First-principles data

Compound & Symmetry & Case & Method & Remark & Result & expt. \\
\hline
CaScAuSe3 & P21/m & K substituting for Ca, 1 in 4 & OFR2 & doubtful: it includes the strain energy of another functional's geometry & substitution energy 1.85 eV & - \\
CdPb$_3$S$_4$ & Pm$\bar{3}$m, cubic & - & DFT (r2SCAN) & - & formation energy -0.63 eV/atom & - \\
Ni$_3$CaSb$_2$ & C2/m, monoclinic & (100)-oriented surface, 7.1 Å thick film & DFT-LDA & - & density of states within about 0.2 eV of the Fermi level 0.848 states/eV per atom & - \\
ZnSi$_2$O$_5$ & Cmcm, orthorhombic & (001)-oriented surface, 14.6 Å thick film & DFT-LDA & - & ionization potential 7.61 eV & - \\
SnPd$_6$La$_2$ & P$\bar{3}$m1, trigonal & (10$\bar{1}$0)-oriented surface, 9.9 Å thick film & DFT (PBEsol) & doubtful & density of states within about 0.2 eV of the Fermi level 0.586 states/eV per atom & - \\
GaIn$_5$Sb$_6$ & C2, monoclinic & - & HISS+SOC & - & computed smallest direct gap 0.311 eV; hole mass (harmonic mean over directions) 0.042 m_e & - \\
Ca2PtNi3 & R-3m & Ba substituting for Ca, 1 in 8 & DFT (r2SCAN) & - & lattice constant a 5.123 Å; lattice constant c 12.88 Å; mean distance from the doped site to its 16 nearest neighbours 3.125 Å; change in volume per atom 2.246 % & - \\
Y$_2$SiSe & I4$_1$/amd, tetragonal & - & MACE-MPA-0 (machine-learned potential) & - & bulk modulus 67 GPa & - \\
ordered Sn$_{0.0625}$Ge$_{0.75}$Si$_{0.1875}$ & P3m1, trigonal & neutral point defect $\mathrm{V_{Ge}}$ (site 5 of 12), 64-site supercell & N12 & doubtful & net spin moment of the cell 0.213 μB; largest spin moment on one atom 0.036 μB & - \\
Co$_7$Ir & R$\bar{3}$m, rhombohedral & (11$\bar{2}$0)-oriented surface, 3.8 Å thick film & DFT (PBEsol) & - & mean distance to the nearest neighbour 2.311 Å; distance between the film's outermost nuclei 2.504 Å; shortest distance between two atoms 2.214 Å & - \\
SiSe2 & P-4m2 & sheet, 2 layers & r²SCAN+D3(BJ) & - & hole mass (harmonic mean over directions) 0.517 m_e & - \\
1T-platinum(IV) sulfide & - & point defect $\mathrm{Pd_{Pt}}$, sublattice concentration 1/9 & DFT (PBEsol) & - & computed widest gap near the Fermi level 0.343 eV; computed gap between filled and empty levels 0.343 eV & undoped PtS2 (P-3m1): band gap 0.95 eV \\
BaLaSb & I4/mmm & - & DFT (r2SCAN) & - & density of states within about 0.4 eV of the Fermi level 1.054 states/eV per atom; shear modulus (Hill average) 16.61 GPa; Young's modulus (Hill average) 42.91 GPa; elastic constant C11 56.92 GPa; elastic constant C12 17.30 GPa; elastic constant C13 24.57 GPa & - \\
Ni$_5$Mn$_2$Fe$_5$ & C2/m, monoclinic & - & MEAM (force field) & - & bulk modulus 167 GPa & - \\
ordered Hf$_{0.75}$Zr$_{0.25}$S$_{0.5}$Se$_{1.5}$ & P3m1, trigonal & - & DD-RSH-CAM & - & computed widest gap near the Fermi level 1.130 eV; computed gap between filled and empty levels 1.130 eV & - \\
MoNbSe$_4$ & R3m, rhombohedral & neutral point defect $\mathrm{Nb_{Mo}}$, vs. pure elements, 24 atoms/cell & rVV10 & - & formation energy -0.65 eV & - \\
Na4InBr5 & I4/m & - & N12 & doubtful: it includes the strain energy of another functional's geometry & formation energy -1.30 eV/atom & - \\
Ga$_4$ZnIr & I4/mcm, tetragonal & neutral point defect $\mathrm{Ga_{Ir}}$, vs. pure elements, 24 atoms/cell & DFT-LDA & doubtful: it includes the strain energy of another functional's geometry & formation energy 1.41 eV & - \\
Ni$_5$Fe$_2$ & R$\bar{3}$m, rhombohedral & (11$\bar{2}$0)-oriented surface, 6.1 Å thick film & DFT (r2SCAN) & - & surface energy 2.38 J/m2 & - \\
Ca2Mg6Y & P6/mmm & neutral Mg vacancy, 27-atom cell, from the pure elements & rVV10 & doubtful: it includes the strain energy of another functional's geometry & formation energy 1.10 eV & - \\
Cd$_2$OS & Cmc2$_1$, orthorhombic & - & hybrid DFT (HSE06) & - & computed band gap 1.04 eV & - \\
scheelite calcium tungsten oxide & - & (101)-oriented surface, 4.7 Å thick film & WC & - & electron affinity 2.45 eV & - \\
Nb2FeGa3 & P63/mmc & (10-10) surface, 4.4 Å film & SOGGA & - & magnetic moment 0.22 μB/atom & - \\
Sn$_3$CuPd$_4$Sr$_2$ & P$\bar{4}$m2, tetragonal & point defect $\mathrm{In_{Pd}}$ (site 1 of 3), sublattice concentration 1/16 & DFT (PBEsol) & - & substitution energy 0.90 eV & - \\